AM05 gives ordered TiSe0.5S0.5 (space group Imma, No. 74) a density of states within about 0.2 eV of the Fermi level of 0.723 states/eV per atom.